Simulation summary

At the sX-LDA level, Zr3Se2 (I4/mmm) (at 4.5 GPa) shows an average DOS within approximately ±0.2 eV of the Fermi level of 0.328 states/eV per atom.
At the GGA-PBEsol level, Ti$_{2}$Cu$_{3}$ (I4/mmm) ((001) plane strained biaxially by -0.5%) shows an average DOS within approximately ±0.2 eV of the Fermi level of 0.918 states/eV per atom, an electron spin polarization in an energy window around E$_{F}$ of -2.48 %, a largest single-site spin moment (m$_{max}$) of 0.261 μ_B, an E$_{strained}$ − E$_{unstrained}$ of 0.200 meV per atom and a half-trace of the in-plane stress tensor (compression negative) of -0.664 GPa.
At the GGA-PBEsol level, Rh$_{8}$Au (I4/mmm) (at the lattice parameters of Rh$_{8}$Ni) shows an average DOS within approximately ±0.2 eV of the Fermi level of 1.421 states/eV per atom.
At the GGA-PBEsol level, BaCo$_{2}$Sn$_{2}$ (I4/mmm) shows an average DOS within approximately ±0.2 eV of the Fermi level of 0.679 states/eV per atom, an electron spin polarization in an energy window around E$_{F}$ of 17.49 % and a largest single-site spin moment (m$_{max}$) of 0.481 μ_B.
According to SG4, PdNi$_{2}$AgIn$_{6}$ (Pm) has an average DOS within approximately ±0.2 eV of the Fermi level of 0.269 states/eV per atom.
At the GGA-PBEsol level, VMoNi$_{8}$ (P4/m) (+1.6% strain along the [100] axis, no transverse cell relaxation) shows an average DOS within approximately ±0.2 eV of the Fermi level of 1.196 states/eV per atom, an E$_{strained}$ − E$_{unstrained}$ of 2.973 meV per atom and a σ (uniaxial, tension positive) of 5.340 GPa.
At the GGA-PBEsol level, Pd2CuIn (P4/mmm) (+2% biaxial strain in the (110) plane, other dimensions held) shows an average DOS within approximately ±0.2 eV of the Fermi level of 0.222 states/eV per atom, an E$_{strained}$ − E$_{unstrained}$ of 13.00 meV per atom and a half-trace of the in-plane stress tensor (compression negative) of 6.544 GPa.
According to r²SCAN, CaPd$_{2}$SiP (I4mm) (-0.5% [100] uniaxial strain) has an average DOS within approximately ±0.2 eV of the Fermi level of 0.416 states/eV per atom, an E$_{strained}$ − E$_{unstrained}$ of 0.201 meV per atom and a σ (uniaxial, tension positive) of -0.693 GPa.